r²SCAN+rVV10 predicts that the reaction I* + H* → HI(g) (recombinative desorption) at the two atoms of one dimer (Ge-I and Ge-H) on chlorine-passivated (2×1) reconstruction of the germanium (001) surface, outside the reaction site (slab model with a 2.56 nm² lateral cell) has a zero-point correction to the reaction energy (to the separated products) of -0.09 eV. r²SCAN+rVV10 gives the etch step (*As)(*Cl)GaCl2 → the surface without it + GaCl3(g) (GaCl3 leaving; once the site has reacted with 3 Cl2) on In0.5Ga0.5As (110) surface, no adsorbates (periodic surface cell, 1.46 nm² in area) (remark: the alloy is an ordered stand-in) a zero-point correction to the reaction energy (to the separated products) of -0.03 eV. r²SCAN+rVV10 predicts that the reaction I* + H* → HI(g) (recombinative desorption) at an adatom and the nearest rest atom (Ge-I and Ge-H) on otherwise clean Si(111)-2×2 with adatoms (slab model with a 1.54 nm² lateral cell) has a zero-point correction to the reaction energy (to the separated products) of -0.10 eV. r²SCAN+rVV10 gives the etch step *SnBr + HBr(g) → *SnBr-Br + H (on 1 O) (HBr splitting its H-Br bond; once the site has reacted with 1 HBr) on bare rutile SnO2(110) slab (simulation box with 1.29 nm² in-plane area) (remark: other bonds change too; sensitive to the slab's thickness; the product isn't quite the equation's) a zero-point correction to the reaction energy (from the separated reactants to the product) of 0.16 eV. r²SCAN+rVV10 gives the ligand transfer F* + BI3 → I* + BFI2, which hands I to a top Al atom (originally bonded to 3 O and 3 F) on fluorine-passivated α-Al2O3(0001) with 15.3 fluorine atoms per nm² (periodic surface cell, 1.37 nm² in area) (remark: a surface atom is also pulled from its site; the product has a lower form) a zero-point correction to the reaction energy (from the separated reactants to the separated products) of -0.01 eV. r²SCAN+rVV10 gives the etch step HBr(g) → Br (on 1 Ti) + H (on 1 O), with the surface's Ti-O parted (HBr splitting its H-Br bond, starting over Ti and O) on bare anatase TiO2(001) surface (periodic surface cell, 1.28 nm² in area) (remark: the surface is metastable, as it has a lower form) a zero-point correction to the reaction energy (from the separated reactants to the product) of 0.13 eV. r²SCAN+rVV10 gives the reaction In-O + H2 → In-H + H-O of one molecule with one In-O bond in a-InGaZnO4 (one representative site: d(In–O) = 2.26 Å, attacked In neighbors 6 O, leaving O neighbors 2 Zn + 2 In, ∠In–O–X = 90°, 99°, 132° from this bond) (remark: a learned potential made the glass; other bonds change too; reducing the cations instead may be far more favourable) a zero-point correction to the reaction energy (from the free gas and the empty glass) of 0.24 eV. r²SCAN+rVV10 predicts that the reaction Ga(C2H5)3(g) → Ga(C2H5)2* + C2H5* (dissociative adsorption) at two atoms of one trimer (bare As and bare As) on GaAs(111)B-2×2 free of foreign adsorbates (slab model with a 1.66 nm² lateral cell) (remark: other bonds change too) has a zero-point correction to the reaction energy (from the separated reactants to the product) of 0.04 eV. r²SCAN+rVV10 gives the reaction Ga-O + HF → Ga-F + H-O of one molecule with one Ga-O bond in a-Ga2O3 (single 1.79 Å bond picked for low TS energy, attacked Ga 4-fold coordinated by O, leaving O 2-fold coordinated by Ga, bond angle at that O 103°) (remark: a learned potential made the glass; other bonds change too; the molecule falls apart with next to no barrier; the attacked bond doesn't fully break) a zero-point correction to the reaction energy (from the free gas and the empty glass) of 0.11 eV. r²SCAN+rVV10 gives the reaction Sc-O + HF → Sc-F + H-O of one molecule with one Sc-O bond in amorphous Sc2O3 (at one 2.45 Å bond picked as typical, with the attacked Sc bonded to 7 O, and the leaving O to 5 Sc at angles of 89°, 89°, 92° and 155° to the bond) (remark: a learned potential made the glass; other bonds change too; the molecule falls apart with no barrier; the attacked bond doesn't fully break) a zero-point correction to the reaction energy (from the free gas and the empty glass) of 0.12 eV. r²SCAN+rVV10 predicts that the etch step (*N)3Si(NH2) + HCl(g) → (*N)3SiCl + NH3(g) (HCl replacing NH2) on amorphous Si3N4 with 4.3 NH2 and 4.3 NH per nm² (at the Si that starts bonded to N at 1.72, N at 1.75, N at 1.77 and N at 1.77 Å, whose 1.72 Å bond breaks, 1.16 nm² cell) (remark: its edge-sharing tetrahedra may be unusually reactive; one patch of a glass that a learned potential made; one site of one small amorphous model; the surface is metastable, as it has a lower form) has a zero-point correction to the reaction energy (from the separated reactants to the separated products) of 0.07 eV. r²SCAN+rVV10 gives the reaction O-InMe2* → O-In(CH2)* + CH4 (hydrogen transfer between ligands; following O-H* + InMe3 → O-InMe2* + CH4; the grafted In is bonded to one O and one OH of the surface) on α-cristobalite SiO2(101) with 4.9 single silanols per nm² (1.63 nm² cell) (remark: other bonds change too) a zero-point correction to the reaction energy (to the separated products) of 0.01 eV. r²SCAN+rVV10 gives the reaction Si-H* + Ti(NMe2)4 → Si-Ti(NMe2)3* + HNMe2 (ligand exchange on a hydrogen-ended surface) on Si(110), with one H on each top Si atom (1.25 nm² cell) a zero-point correction to the reaction energy (from the separated reactants to the separated products) of 0.10 eV. r²SCAN+rVV10 gives the reaction SiH2Cl2 → SiH2Cl* + Cl* (dissociative adsorption) on Ni(111) clean surface (slab model with a 0.83 nm² lateral cell) a zero-point correction to the reaction energy (from the separated reactants to the product) of -0.04 eV. r²SCAN+rVV10 predicts that the ligand transfer F* + Ga(NMe2)3 → NMe2* + GaF(NMe2)2, which hands NMe2 to the added Al atom (originally bonded to 5 F) on α-AlF3(01-12) with one added AlF3 unit (1.92 nm² cell) (remark: the product has a lower form) has a zero-point correction to the reaction energy (from the separated reactants to the separated products) of -0.03 eV. r²SCAN+rVV10 gives the etch step (*Br)(*P)InBr2 → the surface without it + InBr3(g) (InBr3 leaving; once the site has reacted with 3 Br2) on bare InP(110) (1.47 nm² cell) a zero-point correction to the reaction energy (to the separated products) of -0.02 eV.